Simulation summary

Task: estimate the LDA result for Mg-doped rock-salt SrO (4 Mg replacing Sr in 16 formula units) (P1, one SQS, σij = 0, pseudocubic frame with a ≤ b ≤ c) (remark: not checked against measurements; includes local shifts around the defects).
Answer: mean polar displacement of Sr along a 0.034 Å, mean polar displacement of Sr along b 0.063 Å, mean polar displacement of Sr along c 0.033 Å and ionic polarization from formal charges 13.5 μC/cm²